{"formula": "alpha-Al2O3", "sg": "R-3c", "case": "C on O's site next to a vacancy of O, charge +1, spin 1/2, about C1 symmetry, nucleus: O with 4 Al at 1.87 to 1.98 Å, 2.82 Å from the atom with the most spin", "xc": "r2SCAN on HSE06 geometries", "¹⁷O nuclear quadrupole coupling e²Qq/h [MHz]": 1.80, "spin density integrated over the atom's Voronoi cell [electrons]": 0.018}
{"formula": "gaseous ZrCl2(OH)⁻", "case": "singlet, anion of: dichloro(hydroxo)zirconium", "xc": "ωB97X-D3(BJ)", "net atomic charge of zirconium in the Hirshfeld scheme [e]": 0.01, "Hirshfeld partial charge on each chlorine atom [e]": -0.35, "Hirshfeld partial charge of the OH fragment [e]": -0.30}
{"formula": "gas-phase dissociative ionization e⁻ + In(allyl)Me2 → In(allyl)Me + CH3⁺ + 2 e⁻", "xc": "ωB97M-V//ωB97X-D3(BJ)", "remark": "not checked against measurements", "thermochemical reaction threshold ΔE(0 K) [eV]": 12.43}
{"formula": "wurtzite ZnO alloyed with Mg at 25% of cation sites, where Mg-containing and Mg-free basal cation planes alternate", "case": "stress-free conditions, Zn36Mg12O48 computational cell, concerted polarization reversal of the whole cell via the layered hexagonal geometry", "xc": "PBEsol", "remark": "the same calculation in r2SCAN+rVV10 missed its lab check; real films switch at far lower fields", "intrinsic coercive field from the maximum slope of the switching path, forward [MV/cm]": 14.7, "intrinsic switching field from the maximum slope of the energy path, backward [MV/cm]": 14.8}
{"formula": "the gas-phase ion-pair formation e⁻ + GeHMe3 → GeHMe2⁺ + CH3⁻ + e⁻", "xc": "B2GP-PLYP-D3(BJ)//ωB97X-D3(BJ)", "remark": "not checked against measurements", "thermochemical reaction threshold ΔE(0 K) [eV]": 10.11}
{"formula": "interstitial H in amorphous InGaZnO4", "case": "168-atom sample no. 1", "xc": "r2SCAN + transition-state theory", "remark": "a learned potential made the glass; not checked against measurements", "hydrogen/deuterium diffusion coefficient ratio, DH/DD, at 100 °C": 2.5, "hydrogen/deuterium diffusion coefficient ratio, DH/DD, at 200 °C": 1.7, "hydrogen/deuterium diffusion coefficient ratio, DH/DD, at 300 °C": 1.5, "hydrogen/deuterium diffusion coefficient ratio, DH/DD, at 400 °C": 1.3}
{"formula": "(010) surface of fluorinated β-Ga2O3, 11.6 F atoms/nm²", "case": "reaction GaI3* → Ga vacancy + GaI3(g) at a top Ga atom (originally bonded to 3 F and 2 O), 1.37 nm² slab cell", "xc": "RPBE//r2SCAN+rVV10", "remark": "not checked against measurements; a state may be metastable; the surface is metastable, as it has a lower form", "energy change on desorption of the etch product [eV]": 1.30}
{"formula": "surface-hydroxylated m-HfO2(-111) (2.3 OH_t and 2.3 OH_br per nm²)", "case": "C atom (in C12H27HfO3; bonded to O and 3 C; one of 3 alike) of the adsorbed product of the step O-H* + Hf(OtBu)4 → O-Hf(OtBu)3* + tBuOH, adsorbed at a surface density of 0.76 × 10¹⁴ per cm²", "xc": "HSE06 ΔSCF on r2SCAN+rVV10 geometries", "remark": "its lab check passed, but had no case like this; the product may have lower forms", "C 1s core-level binding energy (CLBE, from the surface's pre-adsorption vacuum level, aligned to one measured peak) [eV]": 291.94}
{"formula": "t-phase HfO2 (P42/nmc) with 12.5% Bi (cation-site basis) and 3.12% compensating O vacancies (O-site basis)", "case": "fully relaxed Hf28Bi4O62 supercell, one special quasi-random structure", "xc": "HSE06", "remark": "the same calculation in r2SCAN+rVV10 missed its lab check; the tetragonal cell is distorted, and is tetragonal only on average", "average clamped static dielectric constant": 32.8, "minimum principal value of the static relative permittivity tensor at fixed strain": 23.4, "intermediate principal value of the clamped static dielectric tensor": 31.2, "largest principal low-frequency dielectric constant, clamped (fixed strain)": 43.9}
{"formula": "2L PtSe2 with antiparallel AbC-AcB stacking order", "case": "compressed along the stacking direction at 1 GPa, stacking written bottom first, anions in caps", "xc": "rev-vdW-DF2", "remark": "not checked against measurements", "out-of-plane potential difference (top minus bottom, in vacuum) [mV]": 98.0, "in-plane rigid-layer mode frequency [1/cm]": 20.9, "interlayer breathing mode of rigid layers [1/cm]": 33.4, "average electrostatic potential at the top-layer atoms relative to the bottom-layer atoms [mV]": 83.3}
{"formula": "monoclinic ZrO2", "sg": "No. 14", "case": "Si-on-Zr substitution, μ_tot(q = +1) = 1 μB, μ_tot(q = 0) = 0 μB, q = +1 in a metastable atomic configuration", "xc": "HSE06", "ΔQ in the one-dimensional configuration coordinate diagram (+1/0) [amu^½ Å]": 2.58, "largest single-atom relaxation between charge states +1 and 0 [Å]": 0.20}
{"formula": "initially bare bixbyite In2O3(111), after replacing 3.4 O per nm² by 2 Cl each", "case": "1.78 nm² cell", "xc": "RPBE//r2SCAN+rVV10", "remark": "a rebuilt layer, which a real surface needn't reach", "shift of the vacuum level from the unmodified surface, relative to the potential deep in the slab [eV]": 0.76}
{"formula": "polar o-phase (Pca21) Hf0.5Zr0.5O2 (011) film with 4 layers of metal ions and vacuum on both sides", "case": "P along c, Hf and Zr ordered on alternate planes, F⁻ adsorption on the positive side and F-for-O substitution on the negative side, 1 of each per 37 Å²", "xc": "r2SCAN+rVV10", "remark": "not checked against measurements", "distance between cation planes 1 and 2, counting from the positively polarised side [Å]": 1.354, "distance between cation planes 2 and 3, counting from the positively polarised side [Å]": 2.053, "distance between cation planes 3 and 4, counting from the positively polarised side [Å]": 1.551}
{"formula": "Ta", "sg": "No. 229", "case": "at a constant hydrostatic pressure of 4 GPa", "experiment": "Ta (bcc, Im-3m) at ambient pressure: a = 3.303 Å (bulk)", "xc": "RPBE", "lattice parameter along the a axis [Å]": 3.315}
{"formula": "NH adsorbate on Mo(111)", "xc": "rev-vdW-DF2", "Bader charge on the adsorbate (net) [e]": -0.98, "adsorbate-induced work function change, one adsorbate per 1.2 nm² [eV]": -0.16, "top harmonic vibrational frequency of the adsorbed species [1/cm]": 3335}
{"formula": "AlN (wurtzite), Gd content 16.7% of cation sites", "case": "(0001)-oriented film at 0% biaxial strain, single Al40Gd8N48 special quasirandom structure", "xc": "r2SCAN+rVV10", "cell volume per cation [Å³]": 23.03, "c/a axial ratio": 1.582, "mean wurtzite internal parameter u": 0.3852, "average biaxial film stress σf (compressive negative) [GPa]": 0.0}
{"formula": "otherwise H-covered Si(001)-2×1 with unrebonded SB steps", "case": "reaction GaCl3(g) → GaCl2* + Cl* (dissociative adsorption) at two neighbouring atoms of a step's edge (bare Si and bare Si), 4.73 nm² cell", "xc": "rev-vdW-DF2//r2SCAN+rVV10", "remark": "r2SCAN+rVV10 missed its lab check on barriers; a barrierless path may exist; a higher saddle may lie on the way; a spin crossing wasn't calculated; the saddle covers only a later part of the step", "Ea from the start of the path [eV]": 0.00, "saddle-point energy relative to the separated reactants [eV]": -2.48, "reverse activation energy [eV]": 0.43, "overall reaction barrier, maximum energy rise from any state to a subsequent state [eV]": 0.00}
{"formula": "GaN", "sg": "No. 186", "case": "Ga vacancy at the threading edge (a-type) dislocation, Burgers vector 1/3⟨11-20⟩, line along [0001], glide plane (1-100), core structure: 5/7 ring, one defect per 10.4 Å of line", "xc": "dielectric-dependent r2SCAN hybrid on r2SCAN geometries", "remark": "the same calculation in r2SCAN missed its lab check in Si", "dislocation binding energy (positive = attractive), EF at 51% of the gap above the VBM, charge +1 at the core and -1 in the bulk [eV]": 5.22}
{"formula": "Si–N bond cleavage by HF together with H3O⁺ in the silicon nitride cluster model SiH(OH)2-NHSiH3 in aqueous solution", "case": "1 M pre-complexed etchant, +3 explicit H2O, associative route", "xc": "LC-ωPBE-D3(BJ)/SMD//B3LYP-D4", "remark": "this method missed its lab check; ωB97M-V's Si-N barriers are far below those from measured etch rates", "Gibbs free energy barrier at 25 °C (largest rise from the reactants or any preceding minimum) [kJ mol⁻¹]": 29.8, "log10 of the reaction rate per bond in 1/s from the Eyring equation at 25 °C with the preassociated etchant complex at 1 M": 7.6}
{"formula": "aqueous [CeF5(H2O)2]⁻ ion", "case": "pentagonal-bipyramidal environment, total spin 0", "xc": "ωB97M-V/SMD//B3LYP-D4 with 12 explicit outer waters", "total IAO charge on the outer water molecules [e]": -0.11}
{"formula": "α-cristobalite SiO2(101) with 4.9 single silanols per nm²", "case": "reaction O-SiMe3* + Hf(NEtMe)4 → O-Hf(NEtMe)3* + SiMe3(NEtMe) (inhibitor's displacement; following O-H* + SiMe3(NMe2) → O-SiMe3* + HNMe2; the grafted Si is bonded to one O of the surface), 1.63 nm² cell", "xc": "HSE06-D3(BJ)//r2SCAN+rVV10", "remark": "not checked against measurements; a higher saddle may lie on the way; includes a rearrangement after desorption", "overall barrier height, largest energy difference between any state and a later, higher one, counting desorption [eV]": 2.55}
{"formula": "amorphous indium gallium oxide with an atomic In:Ga ratio of 3:1", "case": "In atom (bonded to 6 O at 2.10 to 2.44 Å), defect-free quenched configuration #4", "xc": "r²SCAN", "remark": "such values missed their lab check, which had only other elements; a learned potential made the glass", "C_Q(¹¹⁵In) [MHz]": -122, "asymmetry parameter η of the electric field gradient tensor": 0.43}
{"formula": "aqueous [Cu(C2F3O2)(H2O)3]", "case": "distorted tetrahedral, singlet, ligand bound by 1 carboxyl O; ligand, in any protonation state: trifluoroacetate", "xc": "ωB97M-V/SMD//B3LYP-D4 with no outer waters", "Cu–O(carboxyl) Wiberg bond index": 0.17, "min. Cu–O(aqua) Wiberg bond order (WBO)": 0.07, "maximum copper–water bond order (Wiberg)": 0.13}
{"formula": "dissociative attachment process e + AsOBr → Br + AsO⁻ in the gas phase", "xc": "CCSD(T)//ωB97X-D3(BJ)", "remark": "not checked against measurements", "thermochemical reaction threshold ΔE(0 K) [eV]": 1.54}